clean TiN(100) vs. a-SiO2 with 4.1 OH/nm², initial uptake of MoCl5 after the inhibitor 1-hexyne (100 Pa; a layer with a one-molecule gap in each cell wherever it stays), precursor partial pressure 10 Pa by transition-state theory on optB88-vdW//r2SCAN+rVV10 (no better than guessing on published processes) (remark: r2SCAN+rVV10 missed its lab check on sticking probabilities; first steps on ideal surfaces, not a film's selectivity; one patch of a glass that a learned potential made; the slab has a lower form; this approach missed its lab check on selectivity; uptake on SiO2 may be too low; uptake on TiN(100) is rough) → log10(rate on TiN(100) / rate on SiO2) at 250 °C 0.0, log10(rate on TiN(100) / rate on SiO2) at 400 °C 0.4, log10(rate on TiN(100) / rate on SiO2) at 550 °C 1.0